We ran DFT-HSE06 on Cd$_{\mathrm{Ga}}$ in Ga$_{4}$Cu$_{4}$Ca$_{3}$ (No. 121) (1/12 substitution) and found that its density of states within about 0.4 eV of the Fermi level is 0.380 states/eV per atom.